rev-vdW-DF2 run on Cl atom transfer from adsorbed SiCl3N(CH3)2 to the Si-terminated Mo5Si3(110) surface, leaving SiCl2N(CH3)2* (remark: the saddle is mainly another motion than the bond's breaking) finished: Si-Cl separation at the saddle point for the dissociating bond = 2.15 Å, magnitude of the imaginary frequency at the transition state in the rigid-slab approximation = 96 1/cm, transition-state net Bader charge of the adsorbate = -0.13 e, E_ZPE(TS) − E_ZPE(IS) = -0.01 eV
rev-vdW-DF2 run on reaction SiHCl3* → SiHCl2* + Cl* on Si-terminated tetragonal MoSi2(112) precovered with 3.6 (Cp) per nm², cell cross-section 1.65 nm^2 (remark: the barrier may be too high, as the path starts above the reactants' lowest state; the layer rearranges into a higher form than its reference, and a lower one may exist; the search may have missed a lower arrangement of the layer; DFT didn't follow the whole path) finished: Si-Cl separation at the saddle point for the dissociating bond = 2.11 Å, magnitude of the imaginary frequency at the transition state in the rigid-slab approximation = 125 1/cm, transition-state net Bader charge of the adsorbate = -0.35 e, E_ZPE(TS) − E_ZPE(IS) = -0.01 eV
rev-vdW-DF2 run on elementary step SiCl2N(C(CH3)(NCH3))(CH3)* → SiClN(C(CH3)(NCH3))(CH3)* + Cl* on CoSi2(110) with mixed Co/Si termination finished: Si-Cl separation at the saddle point for the dissociating bond = 2.24 Å, magnitude of the imaginary frequency at the transition state in the rigid-slab approximation = 5 1/cm, transition-state net Bader charge of the adsorbate = -1.33 e, E_ZPE(TS) − E_ZPE(IS) = -0.03 eV
rev-vdW-DF2 run on the reaction Si2Cl6* → SiCl2SiCl3* + Cl* on Si-terminated PtSi(011) (axes b < a < c) precovered with 5.7 Cl per nm², 1.58 nm² cell (remark: the surface itself rearranges; DFT didn't follow the whole path) finished: Si-Cl separation at the saddle point for the dissociating bond = 2.21 Å, magnitude of the imaginary frequency at the transition state in the rigid-slab approximation = 16 1/cm, transition-state net Bader charge of the adsorbate = -0.33 e, E_ZPE(TS) − E_ZPE(IS) = -0.02 eV